{"compound": "trigonal NaLiCuF6", "space_group": "P312, No. 149", "system": "(11-20) facet, 7.5 Å thin film", "method": "r2SCAN", "specific surface energy [J m-2]": 0.51}
{"compound": "tolovkite (IrSbS)", "system": "(001) facet, 9.0 Å thin film", "method": "PBEsol", "specific surface energy [J m-2]": 1.32}
{"compound": "tetragonal Mg4GaSn5", "space_group": "P4/mmm, No. 123", "system": "(110) facet, 9.4 Å thin film", "method": "PET-OMat-S (machine-learned potential)", "specific surface energy [J m-2]": 0.44}
{"compound": "Sc6PAs5", "space_group": "C2/m", "system": "(010) surface, 5.7 Å film", "method": "LDA", "remark": "doubtful: it includes the strain energy of another functional's geometry", "specific surface energy [J m-2]": 1.70}
{"compound": "orthorhombic Rh3Ga", "space_group": "Pmmn, No. 59", "system": "(100) facet, 6.6 Å thin film", "method": "PBEsol", "specific surface energy [J m-2]": 1.87}
{"compound": "CaSc2Pt3", "space_group": "P4/mmm", "system": "(110) surface, 9.2 Å film", "method": "r2SCAN+SOC", "remark": "doubtful: it includes the strain energy of another functional's geometry", "specific surface energy [J m-2]": 1.12}
{"compound": "HgZn2SSe2", "space_group": "I-4m2", "system": "(100) surface, 6.0 Å film", "method": "AM05", "specific surface energy [J m-2]": 0.39}
{"compound": "BaCuBi", "space_group": "P-6m2", "system": "(11-20) surface, 9.3 Å film", "method": "PBEsol", "specific surface energy [J m-2]": 0.68}
{"compound": "orthorhombic SrPtAuAl5", "space_group": "Imm2, No. 44", "system": "(100) facet, 8.2 Å thin film", "method": "HSE06", "remark": "doubtful: it includes the strain energy of another functional's geometry", "specific surface energy [J m-2]": 1.24}
{"compound": "hexagonal ZrAu2Al", "space_group": "P63/mmc, No. 194", "system": "(10-10) facet, 7.6 Å thin film", "method": "PBEsol", "specific surface energy [J m-2]": 1.86}
{"compound": "Ta5Mo4Pt", "space_group": "P4/mmm", "system": "(110) surface, 4.6 Å film", "method": "HSE06", "remark": "doubtful: it includes the strain energy of another functional's geometry", "specific surface energy [J m-2]": 2.80}
{"compound": "tetragonal ZrInTe", "space_group": "I4/mmm, No. 139", "system": "(100) facet, 6.0 Å thin film", "method": "r2SCAN", "specific surface energy [J m-2]": 1.02}
{"compound": "tetragonal CaRhSb2", "space_group": "P4/nmm, No. 129", "system": "(101) facet, 7.9 Å thin film", "method": "HSE06", "remark": "doubtful: it includes the strain energy of another functional's geometry", "specific surface energy [J m-2]": 0.52}
{"compound": "WPd3Cu2", "space_group": "P4/mmm", "system": "(110) surface, 3.9 Å film", "method": "GAM", "remark": "doubtful: it includes the strain energy of another functional's geometry", "specific surface energy [J m-2]": 1.74}
{"compound": "rhombohedral Ta2Mo3", "space_group": "R-3m, No. 166", "system": "(0001) facet, 18.5 Å thin film", "method": "HSE12s", "remark": "doubtful: it includes the strain energy of another functional's geometry", "specific surface energy [J m-2]": 3.92}
{"compound": "tetragonal PtCuGa4", "space_group": "P4/mmm, No. 123", "system": "(101) facet, 10.1 Å thin film", "method": "HSE06", "remark": "doubtful: it includes the strain energy of another functional's geometry", "specific surface energy [J m-2]": 1.02}